Computed values

Task: estimate the MACE-MPA-0 (machine-learned potential) result for Ti8AgAuIn6 [I4/mmm] (remark: without LO-TO splitting).
Answer: highest zone-center phonon frequency 209 cm-1

Q: What does r2SCAN give for LiAgGe2 [P-6m2, #187] (remark: without LO-TO splitting)?
A: The highest zone-center phonon frequency is 406 cm-1.

Q: What does PET-MAD-S 1.6 (machine-learned potential) give for Sb3Ga3P2As4 [P3m1, #156] (remark: doubtful: it relaxed to a cell whose proportions differ from the given one's by over 8%; without LO-TO splitting)?
A: The highest zone-center phonon frequency is 342 cm-1.

Task: estimate the MACE-MPA-0 (machine-learned potential) result for Ta3Au2 [I4/mmm, #139] (remark: without LO-TO splitting).
Answer: highest zone-center phonon frequency 139 cm-1

Task: estimate the SOGGA result for CsScSe2 [C2/c, #15] (remark: without LO-TO splitting).
Answer: highest zone-center phonon frequency 368 cm-1

Task: estimate the r2SCAN result for Co2PtPd [P4/nmm, #129] (remark: without LO-TO splitting).
Answer: highest zone-center phonon frequency 259 cm-1

Q: What does SevenNet-0 (machine-learned potential) give for Nb5Ga3C [P63/mcm, #193] (remark: without LO-TO splitting)?
A: The highest zone-center phonon frequency is 518 cm-1.

Q: What does rVV10 give for Ga2In2Se3Te3 [P2/m, #10] (remark: without LO-TO splitting)?
A: The highest zone-center phonon frequency is 187 cm-1.